First-principles data

Mg2SeTe (P3m1)
functional: PET-OMAD-S (machine-learned potential)
remark: without LO-TO splitting
maximum zone-center phonon frequency (no LO-TO splitting): 286 cm^-1

scandium tin nitride (Sc₆Sn₂N) (P3̄m1)
functional: r2SCAN+rVV10
cell volume per atom: 20 Å³ per atom